Simulation summary

formula & symmetry & system & theory & remark & result & experiment \\
\hline
Cu$_{2}$O & Pn-3m, No. 224 & Si on the Cu site, in the growth that favours it most, with chemical potentials relative to the elements of -5.92 eV for Si and 0 eV for Cu & r²SCAN with HSE06 band edges + a hydrogenic model with r²SCAN's band mass & not checked against measurements & formation energy at the VBM for charge state 0 6.99 eV & - \\
SiO$_{2}$/4H-SiC(11-20) & - & C atom (bonded to 4 Si at 1.85 to 2.12 Å; 3.0 Å from the defect's centre; 5.2 Å into the 4H-SiC from the interface) at a C vacancy (charge -2; 3.8 Å into the 4H-SiC from the interface) in a stack & PBEsol ΔSCF on HSE06 geometries & atoms' shifts narrowly missed their lab check; one small model of the interface & ΔBE(C 1s) vs. the interior average of defect-free 4H-SiC -1.22 eV; C 1s ΔBE (initial-state part, ref. mean BE inside 4H-SiC without the defect) -1.02 eV; C 1s CLS, final-state part (ref. mean line inside defect-free 4H-SiC) -0.20 eV & - \\
alpha-GeTe & R3m, No. 160 & Sb on the Ge site & HSE06 & a further charge may be stable; this method missed its lab check & most positive stable charge 1 e; lowest thermodynamically stable charge state 0.00 e & - \\
aqueous cleavage of the Si-N bond of Si(NH2)2F-NHSiH3 (a cluster model of silicon nitride) by HO2⁻ (keeping its O-O bond) & - & 3 further explicit waters, etchant at 1 mol/L, associative path & PBE0-D3(BJ)/SMD//B3LYP-D4 & this method missed its lab check & ΔG(separated reactants → reactant complex) at 25 °C 9.7 kJ/mol; ΔG$_{TS1}$ relative to the sum of the isolated reactants (Si–O bond making, T = 25 °C) 30.4 kJ/mol; G(first intermediate, adduct) − G(separated reactants) at 25 °C -3.9 kJ/mol; Gibbs free energy of the second intermediate (adduct) relative to the separated reactants at 25 °C 25.6 kJ/mol; Gibbs energy ΔG of the Si–N bond-breaking transition state TS3 at 25 °C referenced to infinitely separated reactants 37.0 kJ/mol; free energy of the product complex with respect to the isolated reactants at 25 °C -21.7 kJ/mol & - \\
a-InGaZnO (In:Ga:Zn = 1:3:2) & - & O atom (neighbours Zn at 1.93 Å (which has 5 O), In at 2.10 Å (6 O), In at 2.12 Å (6 O)), defect-free, quenched sample 3, 1 eV broadening, energy scale calibrated to ZnO's measured peak & r²SCAN with half a core hole & such values missed their lab check; a learned potential made the glass & O K-edge XANES onset energy at σ = 0.25 Mb 531.11 eV; normalized first moment of the O K-edge XAS spectrum over 528–548 eV 538.41 eV; O K-edge XAS peak position (1st of 4 peaks) 532.8 eV; O K-edge absorption peak energy (2nd of 4 peaks) 536.8 eV; E$_{peak}$ (O K-edge absorption, peak 3 of 4) 539.6 eV; O K-edge NEXAFS peak position (4th of 4) 543.1 eV & - \\
CH3C adsorbed on Ni(111) & - & - & r²SCAN+rVV10//rev-vdW-DF2 & the same calculation in rev-vdW-DF2 missed its lab check & energy of formation from CH$_{4}$(g) and H$_{2}$(g) 1.58 eV & - \\
α-cristobalite SiO$_{2}$(101) terminated by 4.9 non-geminal single silanol groups per nm² & - & reaction O-H* + SiMe3(OEt) → O-SiMe2(OEt)* + CH4 (first ligand exchange), 1.63 nm² cell & transition-state theory on ωB97M-V//r²SCAN+rVV10 & r2SCAN+rVV10 missed its lab check on barriers & log10(k/s⁻¹) from the adsorbed state at 100 °C -15.2; log10(k/s⁻¹) from the adsorbed state at 200 °C -9.5; log10(k/s⁻¹) from the adsorbed state at 300 °C -5.8; log10(k/s⁻¹) from the adsorbed state at 400 °C -3.2 & - \\
interstitial O in amorphous In-Ga oxide (In:Ga = 1:1) & - & at a site where it rests at charge 0 as a peroxide ion, with O bonded to Ga at 1.96 Å, Ga at 2.01 Å, and O bonded to Ga at 1.89 Å, Fermi level at the conduction band minimum, against ½O2 & r²SCAN & a learned potential made the glass; not checked against measurements, and a related check on crystals missed; one site in one model & ΔE$_{f}$ (charge 0) 0.91 eV; ΔE$_{f}$ (charge -2) -0.69 eV & - \\
diamond cubic Si & Fd-3m & Re on Si's site & r²SCAN with HSE06 band edges & spin-orbit coupling matters here, and is left out; less sure for a partly filled d or f shell & donor level (+/0) above E$_{v}$ 0.13 eV; donor level (+/0) below E$_{c}$ 1.01 eV; acceptor level (0/−) above E$_{v}$ 0.48 eV; acceptor level (0/−) below E$_{c}$ 0.66 eV & Si (Fd-3m): defect level below the conduction band = 0.35 eV (single crystal, for Re, donor, DLTS), defect level below the conduction band = 0.07 eV (single crystal, for Re, acceptor, DLTS) \\
gaseous SnH2(thf) & - & name: dihydrido(tetrahydrofuran)tin & ωB97X-D3(BJ) & - & Hirshfeld charge of the tin atom 0.08 e; lowest Hirshfeld charge on a terminal H atom bonded to the central Sn -0.16 e; Hirshfeld charge of the most positive terminal H attached to the central Sn -0.15 e; Hirshfeld charge on the tetrahydrofuran ligand 0.23 e & - \\
B at the Σ11 (113)[1-10] symmetric tilt grain boundary in bcc Mo & - & interstitial, 3.04 solute atoms per nm² & LAK + Landauer transport & the same calculation in r2SCAN missed its lab check on pure metals' clean boundaries; may not be converged & increase in resistance-area product over the clean boundary 0.093 fΩ m²; resistance-area product 1.00 fΩ m²; average electron reflection coefficient 54.1 %; Landauer conductance per unit area 0.5395 ×10¹⁵ S/m² & - \\
Ga(CH$_{3}$)$_{3}$···OH pre-reaction complex for gas-phase abstraction leading to Ga(CH$_{2}$)(CH$_{3}$)$_{2}$ + H$_{2}$O & - & doublet & ωB97X-D3(BJ) & - & entropy difference ΔS vs. free reactants (298 K, 1 bar) -112.6 J/(mol K); additional inter-reactant Ga–O bond distance 1.82 Å; Mayer bond order for the additional inter-reactant Ga-O bond 1.07; net Hirshfeld charge on the first reactant moiety 0.28 e; excess of spin-up over spin-down electrons on the first reactant's atoms 0.96 & - \\
reaction Si2H6* → 2 SiH3* on Si-terminated C54-TiSi2(111) precovered with 8.8 Br per nm² & - & 1.36 nm² cell & r²SCAN+rVV10//rev-vdW-DF2 & not checked against measurements; the surface itself rearranges; an adsorbed state may be short-lived; the layer has a lower arrangement that the search missed; may include a further rebuilding of the surface; the layer is metastable & reaction energy E$_{rxn}$, non-interacting separate adsorbates 1.29 eV & - \\
a-GeS$_{2}$ & - & reaction Ge-S + HF → Ge-F + H-S of one molecule with one Ge-S bond, at one 2.23 Å bond picked as typical, with the attacked Ge bonded to 4 S, and the leaving S to 2 Ge at an angle of 109° to the bond, before the molecule comes & r²SCAN+rVV10 & a learned potential made the glass & Bader effective charge of the Ge being attacked 1.39 e; net Bader charge on the departing S -0.69 e & - \\
a-Zr$_{2}$Al$_{2}$O$_{7}$ & - & reaction Al-O + NH3 → Al-NH2 + H-O of one molecule with one Al-O bond, mean over 3 typical bonds & r²SCAN on r²SCAN+rVV10 geometries & barely checked against measurements; a learned potential made the glass; probably about 0.2 eV too low, to judge by coupled cluster on molecules; the search is unsure in glasses with a metal; at some sites the attacked bond doesn't fully break; at some sites it includes a lasting rearrangement of the glass & transition-state energy relative to the gas-phase molecule and pristine glass 2.84 eV & - \\
aqueous oxidation of the Si-Si bond of Si(SiH3)(NH2)(OH)-SiH3 (a cluster model of silicon with nitrogen) by HO2⁻ & - & 3 further explicit waters, etchant at 1 mol/L, multistep oxidation & PBE0-D3(BJ)/SMD//B3LYP-D4 & this method missed its lab check & ΔG(separated reactants → reactant complex) at 25 °C -10.9 kJ/mol; ΔG$_{TS1}$ relative to the sum of the isolated reactants (Si–O bond making, T = 25 °C) 24.8 kJ/mol; free energy of the adduct intermediate relative to the isolated reactants at 25 °C 6.1 kJ/mol; ΔG(25 °C) for separated reactants → TS2 (Si–Si and O–O cleavage with Si–O formation and H transfer) 13.2 kJ/mol; free energy of the product complex with respect to the isolated reactants at 25 °C -527.8 kJ/mol & - \\
a-InGaZnO (In:Ga:Zn = 5:1:6) & - & O atom (bonded to 2 Ga and 1 Zn; 3.68 Å from the defect) at interstitial H (charge +1; as a hydroxyl; nearest metals Zn at 2.6 Å, Ga at 2.7 Å, Zn at 2.8 Å, Zn at 2.8 Å and In at 2.9 Å) & HSE06 on r²SCAN geometries & such values missed their lab check; a learned potential made the glass & ¹⁷O quadrupole coupling C_Q (eQV_zz/h) 5.24 MHz & - \\
Hf$_{0.5}$Zr$_{0.5}$O$_{2}$, tetragonal, S.G. P42/nmc, 6.25% of cation sites occupied by Ti & - & clamped to the polar phase's (111) plane at +1% biaxial strain, in its own lowest orientation, one quasi-random Hf15Zr15Ti2O64 cell & r²SCAN+rVV10 & - & effective coordination of Ti atoms 4.9; average bond distance of Ti to its bonded neighbors 1.929 Å; effective coordination of Hf atoms 6.1; average bond distance of Hf to its bonded neighbors 2.108 Å; effective coordination of Zr atoms 6.7; average bond distance of Zr to its bonded neighbors 2.151 Å & - \\
the reaction BN* → B* + N* on Si-terminated TaSi2(10-12) & - & - & harmonic transition-state theory on rev-vdW-DF2 & this method missed its lab check on barriers; the surface itself rearranges & log10 of the reverse rate constant in s⁻¹ at 300 °C, per site at unit coverages 4.2 & - \\
4H-SiC & - & Ta on the C site, 4H polytype, quasi-cubic (k) C site, charge +1, Ta relaxed off the site, no free-carrier scattering, 1e20 defects/cm³, averaged over directions & r²SCAN + T-matrix and Boltzmann transport & this method missed its lab check on dopants that give free carriers; the defect's scattering is probably a little low & LTC at 300 K with a 20 nm boundary MFP 20.7 W/mK; LTC at 300 K with a 100 nm boundary MFP 36.8 W/mK; LTC at 300 K with a 1000 nm boundary MFP 52.1 W/mK & - \\
one extra H2O molecule (intact or dissociated into two OH groups) in amorphous In-Ga-Zn-O (In:Ga:Zn = 4:2:3) & - & at a site beside a void where it rests at charge 0 as two hydroxyls, with O bonded to Zn at 2.00 Å, In at 2.28 Å, In at 2.30 Å, and O bonded to Ga at 1.92 Å, In at 2.25 Å, Fermi level at the conduction band minimum, against water vapour & HSE06 (relaxed in HSE06) & a learned potential made the glass; not checked against measurements, and a related check on crystals missed; without dispersion; one site in one model & ΔE$_{f}$ (charge 0) -1.36 eV & - \\
polar orthorhombic (Pca2_1) HfO$_{2}$, Al on 6.25% of cation sites, Ce on 3.12% of cation sites, compensating O vacancies on 1.56% of O sites & - & stress-free, one quasi-random Hf29Al2CeO63 cell, uniform polarization reversal with the polar and spacer layers swapping roles & LDA & not checked against measurements & reaction energy of polarization switching, E$_{final}$ − E$_{initial}$, without dopant rearrangement 16.4 meV per formula unit; c-axis spontaneous polarization, half the polarization change on switching 49.3 μC/cm2 & - \\
the aqueous equilibrium [Ge(OH)4] + H2O ⇌ [Ge(OH)5]⁻ + H⁺ & - & - & PBE0-D3(BJ)/SMD//B3LYP-D4 with no outer waters and a literature proton hydration energy & the same calculation in ωB97M-V/SMD missed its lab check; the method's mean absolute error on like measurements is 4.1 log units & pKa (25 °C) 13.5 & - \\
amorphous In-Zn-O with In:Zn = 2:1 & - & In atom (bonded to 6 O at 2.10 to 2.36 Å), defect-free, quenched sample 2 & r²SCAN & such values missed their lab check, which had only other elements; a learned potential made the glass & ¹¹⁵In NMR quadrupolar coupling parameter C_Q 211 MHz; EFG asymmetry parameter η 0.32 & - \\